Simulation summary

According to DFT-r2SCAN, InGaPAs in P3m1 has a calculated lowest direct band-gap energy E_dir of 0.747 eV.

According to DFT-r2SCAN, Mo2CSi in Pmn2_1 has a cell length a of 3.010 Å, a b of 6.591 Å, a c-axis lattice parameter of 5.205 Å, a ρ_calc of 7.461 g cm⁻³, a mean nearest-neighbor separation of 2.182 Å and a separation of the closest pair of atoms of 2.036 Å.

At the PW91 level, Hf substituting for Ta in CrTaO4 in Cmmm (1 in 4) (remark: doubtful: it includes the strain energy of another functional's geometry) shows an energy of substitution of -1.20 eV.

According to DFT-PBE, LaZnPO in Pmmn (under +0.5% of biaxial strain in the (100) plane (on the ordered crystal's own axes)) has a cell length a of 4.036 Å, a b of 4.066 Å and a c-axis lattice parameter of 8.996 Å.

At the PET-OMAD-S (machine-learned potential) level, the Ga_Si defect (site 1 of 2) in 6R-CaSi2 (1 in 16) shows an energy of substitution of -0.23 eV.

According to RPBE, RuCoAl2 in P4/mmm (remark: doubtful: it includes the strain energy of another functional's geometry) has an E_f of -0.56 eV per atom.

According to DFT-PBEsol, TiTa7Al2C6 in P3m1 has an average DOS within approximately ±0.4 eV of the Fermi level of 0.247 states/eV per atom.

According to SevenNet-0 (machine-learned potential), the C_N defect (site 4 of 6) in GaSc2Al3N6 in Amm2 (1 in 12) (remark: doubtful: it relaxed to a cell whose proportions differ from the given one's by over 8%) has an energy of substitution of 2.88 eV.